Formula	System	Functional	Remark	Result
an O vacancy with added F near the interface of amorphous HfO2 on amorphous InGa3Zn2O8	0.2 Å into the amorphous HfO2 from interface 1	HSE06	one site in one model; includes a wider rearrangement of the stack; a lower structure may be missing; not checked against measurements	binding energy (positive if bound) relative to interstitial F 4.0 Å into the amorphous HfO2 (Fermi level at the VBM of amorphous InGa3Zn2O8) 0.70 eV; binding energy (positive if bound) relative to interstitial F 4.0 Å into the amorphous HfO2 (Fermi level at mid-gap of amorphous InGa3Zn2O8) 0.70 eV
the reaction IrCp(CO)2(g) + 15/7 AlH(CH3)2(g) → IrAl(s) + 8/7 AlCp(g) + 2 CO(g) + 25/7 CH4(g)	-	r²SCAN+rVV10//rev-vdW-DF2	this method missed its lab check, putting depositions too far uphill	electronic reaction energy -2.86 eV; reaction free energy with each gas at 1 bar (200 °C) -4.36 eV; reaction free energy with each gas at 1 bar (300 °C) -4.69 eV; reaction free energy with each gas at 1 bar (400 °C) -5.01 eV